Computed values

r2SCAN+rVV10 run on C16H16S2 in P21/c finished: energy of formation = 0.00 eV/atom
r2SCAN meta-GGA run on Ba3Pu2MoO9 in P2/m finished: energy of formation = -3.06 eV/atom
r2SCAN+rVV10 run on RbTiSe2S in P-1 finished: energy of formation = -1.34 eV/atom
r2SCAN meta-GGA run on CrPd12Cu6 in R-3 finished: energy of formation = -0.09 eV/atom
r2SCAN meta-GGA run on Pd6Au3Sb in P21/m finished: energy of formation = -0.23 eV/atom
r2SCAN+rVV10 run on SrPdSb3 in Pbcm finished: energy of formation = -0.62 eV/atom
r2SCAN meta-GGA run on Sr12Ca6Mg in R-3 finished: energy of formation = 0.03 eV/atom
r2SCAN meta-GGA run on MgRhIrZn in F-43m finished: energy of formation = -0.34 eV/atom
r2SCAN meta-GGA run on YCu11Ga in C2/m finished: energy of formation = -0.12 eV/atom
r2SCAN meta-GGA run on β-Ba3Ge4 in P42/mnm finished: energy of formation = -0.69 eV/atom
r2SCAN meta-GGA run on MoRh7 in Fm-3m finished: energy of formation = -0.09 eV/atom
r2SCAN meta-GGA run on HfTa4W in C2/m finished: energy of formation = 0.04 eV/atom